Simulation summary

With PBEsol, we obtain for Ba2TiTaO6 (P4/mmm, tetragonal) an E_form of -3.14 eV atom⁻¹.